| Crystal | Symmetry | expt. | Functional | Shear modulus [GPa] | Young's modulus [GPa] |
|---|---|---|---|---|---|
| Ta6Pt8Be15 | Fm-3m | - | r²SCAN | 129 | 323 |
| AlRe$_6$Si$_5$Zr$_6$ | #189 | - | r²SCAN | 129 | 322 |
| YBiHf2O8 | P1 | - | r²SCAN | 75 | 192 |
| Ruddlesden-Popper SrLa2Al2O7 | I4/mmm | shear modulus = 100 GPa | r²SCAN | 97 | 247 |
| CoHf$_8$Si$_3$ | #89 | - | r²SCAN | 77 | 195 |
| CuSnTh | #194 | - | r2SCAN+rVV10 | 44 | 116 |
| B$_{10}$C$_6$Sc$_5$Ti$_6$ | #164 | - | r2SCAN+rVV10 | 199 | 460 |
| Ni3Sn-type InTi$_3$ | - | - | r²SCAN | 49 | 130 |
| Mg2GeO4 | Fd-3m | shear modulus = 110 GPa (spinel, single crystal, 298 K) | r²SCAN | 109 | 271 |
| NbV$_2$W$_7$ | #10 | - | r²SCAN | 113 | 300 |
| D022 Al$_3$Ta | - | - | r²SCAN | 115 | 272 |
| NSc$_6$Sn$_2$ | #225 | - | r²SCAN | 44 | 113 |
| InTi$_2$W | #123 | - | r²SCAN | 71 | 183 |
| LiZn2InO4 | R-3m | - | r²SCAN | 43 | 116 |
| Co$_3$HSi$_6$ | #164 | - | r²SCAN | 74 | 195 |
| Y3BiTa2O12 | P2/c | - | GGA-PBEsol | 65 | 171 |